First-principles data

Zn4CdSe4Te in R3m, +1% biaxial strain in the (0001) plane | BEEF-vdW | V/N: 27 Å^3/atom
Zn2Ba in Imma | r²SCAN | V/N: 26 Å^3/atom
Mo3W2Al4 in P-3m1 | SOGGA | V/N: 15 Å^3/atom
B2 RhAl in Pm-3m, +0.75% biaxial strain in the (001) plane | r²SCAN | V/N: 13 Å^3/atom